1. C7H11NO3S in Cc: r2SCAN+rVV10 electron mass (at 5° from a) 0.97 m_e, electron mass (at 5° from the normal to the ab plane) 2.0 m_e, electron mass (along b) 3.1 m_e
2. LiCoCl3 in P21/m: r2SCAN+U+rVV10 electron mass (at 9° from [101]) 20 m_e, electron mass (along b) 37 m_e
3. C13H12BrN3O4 in Cc: r2SCAN+rVV10 electron mass (along c) 14 m_e
4. Sr2UO4 in Pbam: r2SCAN+U electron mass (along c) 0.55 m_e, electron mass (along a) 0.90 m_e, electron mass (along b) 1.1 m_e
5. Na3Sr2OsO6 in C2/m: r2SCAN electron mass (at 2° from a) 4.6 m_e, electron mass (along b) 16 m_e, electron mass (at 2° from the normal to the ab plane) 27 m_e
6. C10H9N3O2 in P-1: r2SCAN+rVV10 electron mass (at 29° from [110]) 2.1 m_e, electron mass (at 8° from [1−10]) 10 m_e
7. GeNb2O6 in R3: r2SCAN electron mass (in the ab plane) 3.4 m_e
8. NiRhNbO6 in P42nm: r2SCAN+U electron mass (in the ab plane) 2.5 m_e